DFT results

Formula, System, Method, Remark, Core-level Mo 3d5/2 binding-energy shift (relative to Mo bonded to 4 N in gaseous Mo(NMe2)4) [eV], Initial-state part of the Mo 3d5/2 shift (relative to Mo bonded to 4 N in gaseous Mo(NMe2)4) [eV], Final-state (screening) part of the Mo 3d5/2 shift (relative to Mo bonded to 4 N in gaseous Mo(NMe2)4) [eV]
amorphous SiO2 with 4.1 OH per nm², "Mo atom (in a molecule with no bond to the surface; bonded to 4 N) of intact adsorbed Mo(NMe2)4, coverage 0.69 per nm²", r²SCAN ΔSCF on r²SCAN+rVV10 geometries, "not checked against measurements; one small patch, and a learned potential made the glass; the surface is metastable, as it has a lower form; at best metastable, as a reacted form is lower; less sure for a transition metal in a compound", 0.68, 1.28, -0.60